First-principles data

Compound  Case  Functional  Remark  Binding energy (positive if bound) relative to interstitial H 4.0 Å into the amorphous SiO2, Fermi level at the VBM of amorphous HfO2 [eV]
O vacancy with added H near the amorphous HfO2/amorphous SiO2 interface  0.3 Å from interface 1 on the amorphous HfO2 side  r2SCAN  one site in one model; a lower structure may be missing; the passivant doesn't stay bonded at the defect; includes a wider rearrangement of the stack; not checked against measurements  0.58